First-principles data

Calculations on hcp-Ru STGB (10-13)[1-210] with Ag solute (solute at the most compressed Ru site of the GB, 1 atom per 0.67 nm²) with r²SCAN (remark: this method missed its lab check) yield a solute segregation energy, referenced to a substitutional site in bulk Ru (negative values favour segregation) of -0.50 eV.